VMoC [P31m] was studied in r2SCAN, where its crystal density equals 7.58 g/cc, its signed distance to the hull of all other phases (positive above) equals 50 meV/atom, its cohesive energy of the solid equals 6.35 eV atom⁻¹ and its total density of states (TDOS) at EF equals 0.59 per eV per atom.
Within r2SCAN, RuSbO4 [I4_1md, no. 109] is found to have a volume per atom of 11.3 A^3/atom.
Ca7Cd25Al16As16S32 [R3m, no. 160] was studied in r²SCAN+rVV10, where its E_f equals -0.96 eV atom⁻¹.
Within r2SCAN, Cu4FeS4 [I-42m, no. 121] is found to have a volume per atom of 16.6 A^3/atom.
BiAlSe2F4 [Cmme, no. 67] was studied in r²SCAN+rVV10, where its crystal density equals 5.88 g/cc, its signed distance to the hull of all other phases (positive above) equals 172 meV/atom, its cohesive energy of the solid equals 4.22 eV atom⁻¹ and its total density of states (TDOS) at EF equals 0.10 per eV per atom.
Within r2SCAN, Rb2Ti2C9S4 [P-3m1, no. 164] is found to have a volume per atom of 18.6 A^3/atom.
SrMn2ScAsO3 (100) [I4mm, no. 107] was studied in r2SCAN, where its surface energy per unit area equals 0.91 J/m².
MoPNSe3 [C2/m, no. 12] was studied in r²SCAN+rVV10, where its volume per atom equals 20.2 A^3/atom.
Within r2SCAN, Au2ScRuO6 [P-1] is found to have a site magnetic moment (max.) of 1.40 μ_B, a net magnetization of 0.00 T and an energy by which FM order is favored over the best competing order of -58 meV per magnetic atom.
Within r2SCAN, BaLaSbO5 [Pna21] is found to have a net magnetization of 0.00 μB per atom.
La7Zr5Os3O28 [R-3m, no. 166] was studied in r2SCAN, where its EFM − E_min (minimum over collinear and non-collinear orders) equals 140 meV per magnetic atom.
ordered GaAs0.8P0.2 [P6_3/mmc, no. 194] was studied in r²SCAN+rVV10, where its crystal density equals 5.06 g/cc, its signed distance to the hull of all other phases (positive above) equals 260 meV/atom, its cohesive energy of the solid equals 3.29 eV atom⁻¹ and its total density of states (TDOS) at EF equals 0.32 per eV per atom.
Within r²SCAN+rVV10, AgBi2Te4 [P3m1, no. 156] is found to have a volume per atom of 31.4 A^3/atom.
Within r²SCAN+rVV10, LiO2 [R-3m, no. 166] is found to have an E_f of -1.04 eV atom⁻¹.
Within r²SCAN+rVV10, IrTa2O7 [P1, no. 1] (remark: without spin-orbit coupling) is found to have a calculated band gap of 0.12 eV.
Within r²SCAN+rVV10, Fe2Ni2PdAs4 [P4/mmm, no. 123] is found to have a crystal density of 7.90 g/cc, a signed distance to the hull of all other phases (positive above) of 206 meV/atom, a cohesive energy of the solid of 4.10 eV atom⁻¹ and a total density of states (TDOS) at EF of 0.51 per eV per atom.